Calculated properties

When HfLuNO2 (space group I212121) is calculated with r2SCANh, the calculated direct gap E_g,dir is 4.173 eV.